First-principles data

Task: estimate the PBEsol on r²SCAN geometries result for W dissolved in trigonal divanadium nitride (P-31m) (rich conditions defined by equilibrium with the elemental solids or by vacancy formation energies falling to zero, other intermetallic or compound phases disregarded) (remark: the same calculation in r2SCAN missed its lab check; this route is in doubt).
Answer: activation energy for V-vacancy-mediated diffusion at equilibrium under V-rich conditions, referenced to the most stable site 6.16 eV and equilibrium activation energy for diffusion by the V vacancy mechanism, relative to its most stable site (N-rich limit) 4.47 eV